{"compound": "fluorine-terminated m-HfO₂(1̄11) with a F surface density of 18.3 nm⁻²", "system": "reaction Hf* + 4 F* + SiCl4(g) → Hf vacancy + HfF3Cl(g) + SiFCl3(g) at a top Hf atom (originally bonded to 6 F; already out on the surface, 6.3 Å from its lattice site), for a reconstructed variant of the surface, lateral cell area 1.31 nm²", "method": "ωB97M-V//r2SCAN+rVV10", "remark": "r2SCAN+rVV10 missed its lab check on which materials etch; the surface has many rebuilt forms, and lower ones may exist; the surface is metastable, as it has a lower form", "overall reaction energy per atom removed [eV]": 2.24}
{"compound": "the reaction WOF4* → WOF3* + F* on Si-terminated tetragonal WSi2(112) precovered with 18.5 W per nm²", "system": "1.24 nm² cell", "method": "r2SCAN+rVV10//rev-vdW-DF2", "remark": "the same calculation in rev-vdW-DF2 missed its lab check on clean surfaces' barriers; the layer is metastable; only an estimate, as no saddle converged", "energy of the transition state relative to the gas-phase reactant [eV]": -6.35}
{"compound": "monoclinic ZrO2", "space_group": "P21/c", "system": "Tc on Zr's site, charge 0, spin 3/2, about C1 symmetry, nucleus: Zr with 7 O at 2.06 to 2.29 Å, 3.36 Å from the atom with the most spin", "method": "PBEsol on HSE06 geometries", "remark": "hardly checked against measurements for such a metal; the isotropic part is numerically unsure by about 3 MHz; the isotropic part lacks core polarization", "isotropic ⁹¹Zr hyperfine coupling a [MHz]": -5.16}
{"compound": "HfOsGe", "space_group": "P6̄2m", "method": "LAK", "remark": "not checked against measurements; the lattice has imaginary phonons at 295 K in one or more functionals", "product ρλ of resistivity and mean free path (constant mean free path, along a) [×10⁻¹⁶ Ω m²]": 39.0, "product ρλ of resistivity and mean free path (constant mean free path, along c) [×10⁻¹⁶ Ω m²]": 7.39, "product ρλ of resistivity and mean free path (constant mean free path, averaged over directions) [×10⁻¹⁶ Ω m²]": 16.1}
{"compound": "W2N", "space_group": "I41/amd", "system": "Na migration by the interstitial mechanism", "method": "r²SCAN", "Bader charge of Na (at the transition state) [e]": 0.64, "magnetic moment of Na (at the transition state) [μB]": 0, "relaxation volume (at the transition state) [Å³]": 18.8, "shortest Na-W distance (at the transition state) [Å]": 2.25, "shortest Na-N distance (at the transition state) [Å]": 2.30}
{"compound": "pristine (101̄0) face of AlN", "system": "ordered monolayer of the sulfonic acid C12H26O3S (R-SO3H → RSO3* + H*, R = dodecyl, H* on a surface anion)", "method": "BEEF-vdW on rev-vdW-DF2 geometries", "remark": "this kind of calculation missed its lab check", "packing density with the lowest energy per molecule (out of 2.59, 3.24 and 4.32) [molecules/nm²]": 3.24}
{"compound": "hydroxylated (001) surface of anatase TiO₂ with 4.7 terminal OH groups per nm²", "system": "surface Ti atom (bonded to 6 O; 1.5 Å below the adsorbate-free surface's top heavy atom) beside the adsorbed product of the step O-Ti(OMe)3* + H2O → O-Ti(OH)(OMe)2* + MeOH (earlier: Ti(OMe)4 monomer binds at O-H and loses OMe as MeOH), surface coverage 0.78 nm⁻²", "method": "HSE06 ΔSCF on r2SCAN+rVV10 geometries", "remark": "its lab check passed, but had no case like this; the real surface's full reconstruction is left out; the product may have lower forms; less sure for a transition metal in a compound", "core-level Ti 2p3/2 binding-energy shift (relative to the substrate's own line) [eV]": -0.01}
{"compound": "MgO (magnesium oxide)", "system": "complex of boron incorporated on the magnesium sublattice and boron incorporated on the magnesium sublattice, q = +2, point group Ci", "method": "PBEsol at r2SCAN's lattice", "mean distance from B to 3 O neighbours (for the other of the defect's two B) [Å]": 1.410, "mean distance from B to 3 O neighbours (for one of the defect's two B) [Å]": 1.410}
{"compound": "C vacancy near the 4H-SiC/nitrided SiO₂ interface, polar faces", "system": "1.3 Å into the 4H-SiC from interface 1, the Si face, (0001), of 4H-SiC against nitrided SiO2, at a site bonded to 4 Si", "method": "TASK", "remark": "one site in one model; the same calculation in HSE06 missed its lab check", "effective correlation energy U (charge -1) [eV]": 0.02}
{"compound": "amorphous oxide with a metal composition of In:Ga:Zn = 1:4:1", "system": "O atom (bonded to 2 Ga and 1 Zn at 1.83 to 1.98 Å), pristine, quenched model 8", "method": "LAK on r2SCAN geometries", "remark": "such values missed their lab check; a learned potential made the glass", "quadrupole coupling C_Q of ¹⁷O [MHz]": 5.13}
{"compound": "Ni(EtCp)2 adsorbed on Ni/Si-terminated NiSi(111) precovered with 7.8 Ni per nm²", "system": "1.54 nm² surface supercell", "method": "r2SCAN+rVV10//rev-vdW-DF2", "remark": "the same calculation in rev-vdW-DF2 missed its lab check on clean surfaces; an adsorbate's ring lies on the surface, and has nearly left its metal", "adsorption energy (negative if bound) [eV]": -2.60}
{"compound": "GaP (gallium phosphide)", "system": "complex of magnesium incorporated on the gallium sublattice and oxygen incorporated on the phosphorus sublattice, defect charge -1, Cs point symmetry", "method": "HSE06 at r2SCAN's lattice", "mean distance from O to 2 Ga neighbours (for the defect's O, 64-site cell, one k-point) [Å]": 1.937, "bond length Mg-O (at the defect, 64-site cell, one k-point) [Å]": 2.007}
{"compound": "N substituting for O near the interface of Al₂O₃ on GaN(0001)", "system": "interface 1: amorphous Al₂O₃ on the (0001) Ga-terminated face of GaN, site 1.1 Å into the Al₂O₃, bonded to 2 Al + 1 Ga", "method": "HSE", "remark": "one site in one model; shallow levels aren't counted; includes a wider rearrangement of the stack; its depth differs with its charge", "stable charge with the Fermi level at the VBM of GaN [e]": 2, "stable charge with the Fermi level at the CBM of GaN [e]": -1}
{"compound": "H-covered GaN(0001)-(2×2) surface with N adatoms", "system": "reaction Mg(C5H5)2(g) + H* → MgC5H5* + C5H6(g) (exchange with a surface group; the molecule's C atom bonds to the surface group's H atom, and the rest of the molecule stays on the surface) at a surface N adatom, surface cell area 1.05 nm²", "method": "HSE06-D3(BJ)//r2SCAN+rVV10", "remark": "not checked against measurements; a bond of the adsorbed molecule has already changed", "adsorption energy before reaction (negative if bound) [eV]": -1.26}
{"compound": "bare monoclinic HfO2(-111)", "system": "Si atom (in C3H9OSi; bonded to O and 3 C) of reacted SiMe3(OH) (split into C3H9OSi (on Hf) and H (on O)), coverage 0.76 per nm²", "method": "PBEsol ΔSCF on r2SCAN+rVV10 geometries", "remark": "not checked against measurements; other products may be lower", "core-level Si 2p3/2 binding-energy shift (relative to Si bonded to O and 3 C in gaseous SiMe3(OH)) [eV]": -1.05}
{"compound": "gaseous W(CO)5(PH3)⁻", "system": "doublet, in loosely held pieces, anion of: pentacarbonyl(phosphine)tungsten", "method": "ωB97X-D3(BJ)", "Hirshfeld charge on the W atom [e]": -0.04, "Hirshfeld spin population on the W atom": 0.27}